Calculated properties

Lu2O2S (P-3m1), N substituting for O, 1 in 12 | GGA-PBEsol (remark: doubtful: the moment doesn't fit the electron count, so bands are partly filled on this k-mesh) | total spin moment ms of the cell: 0.860 Bohr magnetons | largest atomic spin magnetic moment: 0.402 Bohr magnetons
MgFeRhPt (F4̄3m), Ag substituting for Rh, 1/8 substitution | r²SCAN (remark: doubtful) | total spin moment ms of the cell: 34.32 Bohr magnetons
MgS (Pmmn), Bi substituting for Mg (site 2 of 2), 1 in 24 | PBEsol+SOC | total spin moment ms of the cell: 0.973 Bohr magnetons | maximum absolute m_orb over all atomic sites: 0.093 Bohr magnetons
WMoS₂Se₂ (P3m1), Sb substituting for Se (next to 3 Mo), 1/8 substitution | DFT-LDA (remark: doubtful) | total spin moment ms of the cell: 0.003 Bohr magnetons | largest atomic spin magnetic moment: 0.002 Bohr magnetons
anticotunnite lithia, P substituting for O, 1/16 substitution | BEEF-vdW | total spin moment ms of the cell: 0.999 Bohr magnetons | largest atomic spin magnetic moment: 0.315 Bohr magnetons
Sr₃Ga₃Ge₂NbO₁₄ (P321), Co substituting for Ga, 1/6 substitution | r2SCAN+rVV10 | total spin moment ms of the cell: 4 Bohr magnetons | largest atomic spin magnetic moment: 2.929 Bohr magnetons
cubic strontium titanium oxide (Pm3̄m), Mo substituting for Ti, 1/8 substitution | r2SCAN+rVV10 (remark: doubtful: the moment doesn't fit the electron count, so bands are partly filled on this k-mesh) | total spin moment ms of the cell: 1.333 Bohr magnetons | largest atomic spin magnetic moment: 0.636 Bohr magnetons
Sr₂YAsO₆ (R3̄), Si substituting for As, 1/4 substitution | AK13 | total spin moment ms of the cell: 1.003 Bohr magnetons | largest atomic spin magnetic moment: 0.119 Bohr magnetons
Ba2SnTe3 (P-3m1), neutral Sn vacancy, 24-atom cell | r²SCAN | total spin moment ms of the cell: 2 Bohr magnetons | largest atomic spin magnetic moment: 0.156 Bohr magnetons
CsNa2SbSe4 (I-42m), As substituting for Se, 1 in 16 | PBEsol+SOC | total spin moment ms of the cell: 0.959 Bohr magnetons | largest atomic spin magnetic moment: 0.335 Bohr magnetons | maximum absolute m_orb over all atomic sites: 0.003 Bohr magnetons
ivsite (Na₃HS₂O₈), P substituting for O (site 2 of 8), 1/32 substitution | GGA-PBEsol (remark: doubtful: the cell isn't fully relaxed) | total spin moment ms of the cell: 1 Bohr magnetons | largest atomic spin magnetic moment: 0.121 Bohr magnetons
SrPdF₆ (R3̄), neutral Pd interstitial, 32-atom host supercell | GGA-PBEsol | total spin moment ms of the cell: 0.000 Bohr magnetons | largest atomic spin magnetic moment: 0.575 Bohr magnetons
MgZnO2 (Cmmm), neutral Zn vacancy (site 2 of 2), 24-atom cell | PBEsol+D3(BJ) (remark: doubtful: the moment doesn't fit the electron count, so bands are partly filled on this k-mesh) | total spin moment ms of the cell: 1.271 Bohr magnetons | largest atomic spin magnetic moment: 0.175 Bohr magnetons
Ca₂MgPAs (Cmc2₁), neutral As monovacancy, 30-atom host supercell | PBEsol+D3 (remark: doubtful: the moment doesn't fit the electron count, so bands are partly filled on this k-mesh) | total spin moment ms of the cell: 0.652 Bohr magnetons | largest atomic spin magnetic moment: 0.021 Bohr magnetons
Na₂MnSnBr₆ (R3), neutral Br on the Sn site, 40-atom host supercell | r2SCAN+rVV10 (remark: doubtful) | total spin moment ms of the cell: 17 Bohr magnetons | largest atomic spin magnetic moment: 4.529 Bohr magnetons
LiBa2AgP2 (P-6m2), Pd substituting for Li, 1 in 4 | r2SCAN+rVV10 (remark: doubtful) | total spin moment ms of the cell: 0.333 Bohr magnetons | largest atomic spin magnetic moment: 0.096 Bohr magnetons
Ba₂CuF₆ (Cmce), neutral F monovacancy (5-fold site), 36-atom host supercell | r2SCAN+D3(BJ)-ATM | total spin moment ms of the cell: 3 Bohr magnetons | largest atomic spin magnetic moment: 0.732 Bohr magnetons
wurtzite cadmium(II) sulfide, Ge substituting for S, 1/24 substitution | r2SCAN+D3(BJ) | total spin moment ms of the cell: 2 Bohr magnetons | largest atomic spin magnetic moment: 0.562 Bohr magnetons
TiSi₂C₃ (Cm), neutral C monovacancy (site 4 of 6), 48-atom host supercell | r²SCAN | total spin moment ms of the cell: 2 Bohr magnetons | largest atomic spin magnetic moment: 0.426 Bohr magnetons
zinc blende gallium(III) phosphide (F4̄3m), Mo substituting for Ga, 1/16 substitution | r²SCAN | total spin moment ms of the cell: 1 Bohr magnetons | largest atomic spin magnetic moment: 0.653 Bohr magnetons
CsRbK2Cl4 (P2/m), neutral Cl vacancy (next to 1 Cs, 3 K and 2 Rb), 32-atom cell | r2SCAN+D3(BJ)-ATM | total spin moment ms of the cell: 1 Bohr magnetons | largest atomic spin magnetic moment: 0.029 Bohr magnetons
Cs₂ZnP₂Se₆ (P1̄), Cl substituting for Se (site 1 of 6), 1/24 substitution | N12 | total spin moment ms of the cell: 1.008 Bohr magnetons | largest atomic spin magnetic moment: 0.182 Bohr magnetons
ordered Mg₀.₈₇₅Zn₀.₁₂₅O (P4/mmm), neutral Mg monovacancy (site 4 of 4), 32-atom host supercell | MN15 (remark: doubtful) | total spin moment ms of the cell: 0.250 Bohr magnetons | largest atomic spin magnetic moment: 0.065 Bohr magnetons
β-indium sulphide, As substituting for S (site 1 of 3), 1/24 substitution | DFT-LDA (remark: doubtful) | total spin moment ms of the cell: 0.330 Bohr magnetons | largest atomic spin magnetic moment: 0.164 Bohr magnetons
Ba₂TlNbO₆ (I4/m), Mg substituting for Tl, 1/4 substitution | GGA-PBEsol (remark: doubtful: the moment doesn't fit the electron count, so bands are partly filled on this k-mesh) | total spin moment ms of the cell: 0.795 Bohr magnetons | largest atomic spin magnetic moment: 0.065 Bohr magnetons
zinc telluride (ZnTe) (F4̄3m), Pt substituting for Zn, 1/16 substitution | r²SCAN (remark: doubtful) | total spin moment ms of the cell: 1.94 Bohr magnetons | largest atomic spin magnetic moment: 0.624 Bohr magnetons
CdZn6O7 (C2), N substituting for O (site 1 of 4), 14.3% N | MS-PBEl | total spin moment ms of the cell: 1 Bohr magnetons | largest atomic spin magnetic moment: 0.463 Bohr magnetons
MgZn₃Sn₂O₈ (C2/m), N substituting for O (next to 1 Mg, 2 Sn and 1 Zn), 1/16 substitution | r²SCAN | total spin moment ms of the cell: 1 Bohr magnetons | largest atomic spin magnetic moment: 0.673 Bohr magnetons
zinc-blende ZnS (F-43m), Ag substituting for Zn, 1 in 27 | r2SCAN+D3(BJ)-ATM (remark: doubtful) | total spin moment ms of the cell: 0.250 Bohr magnetons | largest atomic spin magnetic moment: 0.045 Bohr magnetons
LaYCu₂O₂Te₂ (P4mm), neutral Cu on the Y site, 32-atom host supercell | TASK (remark: doubtful) | total spin moment ms of the cell: 0.468 Bohr magnetons | largest atomic spin magnetic moment: 0.281 Bohr magnetons
NaAsS₂ (Cc), Cl substituting for S (4-fold site), 1/16 substitution | SCAN | total spin moment ms of the cell: 1 Bohr magnetons | largest atomic spin magnetic moment: 0.296 Bohr magnetons
Li₈N₂Te (I4₁md), Br substituting for Te, 1/4 substitution | r2SCAN+D4 | total spin moment ms of the cell: 1 Bohr magnetons | largest atomic spin magnetic moment: 0.053 Bohr magnetons